1. Be-doped zincblende GaN (18.8% cation substitution) with charge-compensating vacancies on 6.25% of the N sites, zero external stress, random alloy modelled by one Ga39Be9N45 SQS: r²SCAN+rVV10 cell volume per cation 21.72 Å3
2. polar orthorhombic (Pca21) ZrO2 with Ge on 6.25% of the cation sites, (001) film at 0% biaxial strain, one quasi-random Zr30Ge2O64 cell, uniform polarization reversal through the tetragonal structure: r²SCAN+rVV10 transition-state cell volume normalised by the number of cation sites 33.91 Å3, calculated Eg (at the transition state) 4.48 eV
3. yttrium and niobium co-doped Hf0.5Zr0.5O2, antipolar orthorhombic phase (Pbca), at 12.5% and 12.5% of cation sites, respectively, zero external stress, random alloy modelled by one Hf12Zr12Y4Nb4O64 SQS: r²SCAN+rVV10 cell volume per cation 33.56 Å3
4. polar Pca2₁ orthorhombic ZrO2, (111) film, εxx = εyy = -1%: r²SCAN+rVV10 cell volume per cation 33.50 Å3, average polar anion displacement relative to the fluorite structure 0.297 Å, σin-plane, mean (+ tensile, − compressive) -4.0 GPa
5. Sr-doped polar orthorhombic Hf0.5Zr0.5O2 (Pca2₁) with Sr on 3.12% of cation sites and charge-compensating vacancies on 1.56% of O sites, (001) epitaxial film, +1% biaxial strain, alloy modeled by one Zr16Hf15SrO63 SQS: r²SCAN+rVV10 cell volume per cation 34.24 Å3, average polar anion displacement relative to the fluorite structure 0.271 Å, σin-plane, mean (+ tensile, − compressive) 4.3 GPa
6. polar orthorhombic (Pca21) Hf0.5Zr0.5O2 with Mg on 3.12% of the cation sites and compensating vacancies on 1.56% of the O sites, clamped to the polar phase's (111) plane at -1% biaxial strain, in its own lowest orientation, one quasi-random Zr16Hf15MgO63 cell: r²SCAN+rVV10 cell volume per cation 33.16 Å3, σin-plane, mean (+ tensile, − compressive) -3.5 GPa
7. Ga-substituted Al0.67Sc0.33N in the layered hexagonal phase, kept flat, with Ga at 16.7% cation-site occupancy, film constrained in plane to the (0001) net of the wurtzite phase, equibiaxial strain 0%, alloy modeled by one Al24Sc16Ga8N48 SQS: r²SCAN+rVV10 cell volume per cation 21.17 Å3, unit-cell c/a ratio 1.399, σin-plane, mean (+ tensile, − compressive) -24.3 GPa
8. wurtzite Al0.83Sc0.17N with 16.7% Y on the cation sublattice, zero stress, single Al32Sc8Y8N48 SQS, lowest-energy unconstrained switching path found, 48 f.u. reversed: r²SCAN+rVV10 transition-state cell volume normalised by the number of cation sites 24.47 Å3, saddle-point c/a ratio 1.552, calculated Eg (at the transition state) 3.16 eV
9. wurtzite Al0.67Sc0.33N with B on 16.7% of the cation sites, (0001) film at +3% biaxial strain, one quasi-random Al24Sc16B8N48 cell: r²SCAN+rVV10 cell volume per cation 22.28 Å3, unit-cell c/a ratio 1.413, mean internal coordinate u 0.4206, σin-plane, mean (+ tensile, − compressive) 5.5 GPa
10. wurtzite GaN with 16.7% Y on the cation sublattice, ε = +3% (biaxial), (0001) film, Ga40Y8N48 SQS supercell, collective wurtzite-to-wurtzite inversion via the layered-hexagonal geometry: r²SCAN+rVV10 transition-state cell volume normalised by the number of cation sites 23.92 Å3, saddle-point c/a ratio 1.427, calculated Eg (at the transition state) 1.68 eV
11. t-ZrO2:Gd (P42/nmc) with 6.25% Gd on the cation sublattice and 1.56% charge-compensating V_O on the O sublattice, -2% biaxial strain relative to the polar phase's (111) plane, lowest-energy orientation for this phase, one Zr30Gd2O63 SQS cell: r²SCAN+rVV10 cell volume per cation 33.64 Å3, σin-plane, mean (+ tensile, − compressive) -3.0 GPa
12. Hf-doped wurtzite AlN with Hf on 6.25% of cation sites and charge-compensating vacancies on 2.08% of cation sites, (0001) epitaxial film, -2% biaxial strain, alloy modeled by one Al44Hf3N48 SQS: r²SCAN+rVV10 cell volume per cation 20.72 Å3, unit-cell c/a ratio 1.645, mean internal coordinate u 0.3797, σin-plane, mean (+ tensile, − compressive) -9.4 GPa
13. Sc-doped polar orthorhombic Hf0.5Zr0.5O2 (Pca2₁) with Sc on 6.25% of cation sites and charge-compensating vacancies on 1.56% of O sites, (001)-oriented film at -2% epitaxial strain, biaxial, one Hf15Zr15Sc2O63 special quasirandom structure, uniform switching through the Pbcm phase, oxygen ions passing through the cation planes: r²SCAN+rVV10 transition-state cell volume normalised by the number of cation sites 32.44 Å3, calculated Eg (at the transition state) 3.66 eV
14. tetragonal (P42/nmc) HfO2 with Zr on 25% of the cation sites, with the dopants filling adjacent cation planes in turn, normal to the polar phase's b axis, stress-free, Hf24Zr8O64 cell: r²SCAN+rVV10 cell volume per cation 33.11 Å3
15. substoichiometric polar Pca2_1 HfO2 with uncompensated oxygen vacancies occupying 3.12% of the O sublattice, (001) film at 0% biaxial strain, Hf32O62 cell, lowest unconstrained path found for polarization reversal in 32 formula units: r²SCAN+rVV10 transition-state cell volume normalised by the number of cation sites 32.94 Å3, calculated Eg (at the transition state) 1.60 eV
16. polar Pca21 HfO2 containing 6.25 Al atoms per 100 cation sites and 1.56 compensating vacancies per 100 O sites (dopants successively filling adjacent cation sheets normal to [001]), Pbcm-mediated uniform switching, O displaced through the metal planes, Hf30Al2O63 supercell, no external stress: r²SCAN+rVV10 transition-state cell volume normalised by the number of cation sites 32.11 Å3, calculated Eg (at the transition state) 4.48 eV